Within r2SCAN meta-GGA, Ru₂CoAgAl₆ in Amm2 (at 10 gigapascals) is found to have a volume of 13.0 Å³ per atom. MnPtCoGe in F4̄3m was studied in r2SCAN meta-GGA, where its density equals 11.54 g/cm³, its mean distance to the nearest neighbour equals 2.613 Å, its lattice constant a equals 6.034 Å and its mean distance from the Pt site to its 8 nearest neighbours equals 2.613 Å. ordered Zr₀.₇₅Ti₀.₂₅Se in Fdd2 was studied in r2SCAN meta-GGA, where its lattice constant a equals 12.15 Å, its lattice constant b equals 14.55 Å, its lattice constant c equals 7.020 Å, its density equals 6.826 g/cm³, its mean distance to the nearest neighbour equals 2.698 Å and its shortest distance from Se to its first shell of neighbours equals 2.679 Å. Ni₂Pd₅ in C2/m was studied in r2SCAN meta-GGA, where its density equals 11.07 g/cm³, its mean distance to the nearest neighbour equals 2.624 Å, its lattice constant a equals 8.438 Å, its lattice constant b equals 3.847 Å, its lattice constant c equals 6.083 Å and its β of the conventional cell equals 99.27 °.